Calculated properties

* TaNb2WC4 (tantalum niobium tungsten carbide) (R3m): HSE12s calculated bandgap 0.00 eV
* Cu2ZnSnO4 (copper zinc tin oxide) (P1): SevenNet-0 (machine-learned potential) formation energy from the elements -1.12 eV per atom
* Cd-Lu-Pt compound Cd2LuPt (Cmcm): optB88-vdW (remark: doubtful: it includes the strain energy of another functional's geometry) formation energy from the elements -0.59 eV per atom
* CoCuLuBaO5 (P4mm): PBEsol (remark: doubtful) volume 11.7 A^3/atom
* U-W compound U2W (I4/mmm): r2SCAN+SOC (remark: doubtful: it includes the strain energy of another functional's geometry) formation energy from the elements 0.22 eV per atom
* Ag2CoSnS4 (silver cobalt tin sulfide) (I-4), (001) biaxial strain, ε = +1%: LDA largest on-site spin moment 2.072 μ_B
* Ir-Pt compound Ir9Pt (P-6m2): optB88-vdW density of states N(E) averaged over approximately EF ± 0.2 eV 1.262 states/eV per atom
* Ti3C (titanium carbide) (Pnma): LDA (remark: doubtful: it includes the strain energy of another functional's geometry) formation energy from the elements -0.45 eV per atom
* Mn3P4 (manganese phosphide) (Immm): r²SCAN calculated bandgap 0.00 eV
* HfZrSeS5 (Pm): rev-vdW-DF2 (remark: without LO-TO splitting) highest-frequency Γ mode without LO–TO splitting 495 cm-1
* W2S3Se (R3m): PET-MAD-S 1.6+D3(BJ) (machine-learned potential) volume 18.5 A^3/atom
* Mn5Co (P-62m), +1.5% shear strain between [0001] and [11-20]: r²SCAN average nearest-neighbor distance 2.405 Å, shortest center-to-vertex distance in the Co coordination polyhedron 2.403 Å, largest Co–ligand distance in the first coordination shell 2.462 Å
* SbInO3 (Pnma), sheared by +3.6% between the [010] and [001] axes: HSE06 calculated bandgap 2.86 eV
* Sn-Pb compound Sn4Pb (P-3m1), at the lattice parameters of In4Pb: r²SCAN density of states N(E) averaged over approximately EF ± 0.2 eV 0.496 states/eV per atom
* V3B4 (vanadium boride) (Immm), external pressure of 6 GPa: LDA (VWN) calculated bandgap 0.00 eV
* CuCN (P6mm): r2SCAN+D3(BJ) (remark: doubtful: it relaxed to a cell whose proportions differ from the given one's by over 8%) formation energy from the elements 0.34 eV per atom [measured: CuCN (phase not stated): formation enthalpy 96.2 kJ/mol (298 K)]